Task: estimate the r2SCAN+rVV10 result for cubic UCsSe3 [Pm-3m].
Answer: formation energy -1.48 eV per atom

Task: estimate the r2SCAN+rVV10 result for tetragonal IrCs4SbCl12 [P4/mmm].
Answer: formation energy -1.64 eV per atom